Compound & Space group & Case & Theory & Computed bandgap energy [eV] \\
\hline
(11$\bar{2}$0) trigonal CaZn$_{2}$Bi$_{2}$ surface & P$\bar{3}$m1, #164 & 9.1 Å thick film & DFT-HSE06 & 1.0 \\
Sc8InS4 & I4/m & (101) surface, 3.4 Å film & DFT-r2SCAN & 0.0 \\
(11$\bar{2}$0) rhombohedral BaRhAg$_{2}$In$_{4}$ surface & R$\bar{3}$m, #166 & 4.6 Å thick film & DFT-HSE06 & 0.0 \\
(110) tetragonal MgZnS$_{2}$ surface & I$\bar{4}$2d, #122 & 5.9 Å thick film & DFT-PBEsol & 2.8 \\
tetragonal NbMo & P4/nmm, #129 & - & HSEsol & 0.0 \\
(001) orthorhombic HfNb$_{2}$Sb surface & Cmcm, #63 & 3.6 Å thick film & r²SCAN+SOC & 0.0 \\
HfSn2S4Se2 & C2/m & sheet, 1 layer & r²SCAN+D3(BJ) & 0.8 \\
Ti2N2S & Cmc21 & (010) surface, 8.9 Å film & DFT-HSE06 & 2.6 \\
orthorhombic TaWMo$_{4}$RuIr & Pmm2, #25 & - & DFT-r2SCAN & 0.0 \\
tetragonal Cu$_{2}$VS$_{4}$ & P$\bar{4}$2m, #111 & - & MS0 & 0.0 \\
(101) tetragonal Mg$_{4}$ZnIn$_{5}$ surface & P4/mmm, #123 & 12.6 Å thick film & DFT-HSE06 & 0.0 \\
(11$\bar{2}$0) rhombohedral Au$_{2}$AgCuIn surface & R3m, #160 & 7.4 Å thick film & DFT-HSE06 & 0.0 \\